First-principles data

Calculations on ordered ZnS0.8Se0.2 (I-4m2, No. 119) (ε_biax = +2.4% in the (001) plane) with DFT-LDA yield a conduction-band effective mass of 0.13 m0.